Within r2SCAN with HSE06 band edges, the point defect Hf_Y in KY3F10 in Fm-3m, no. 225 is found to have a PL FWHM (300 K, hole capture, initial charge 0) of 0.78 eV.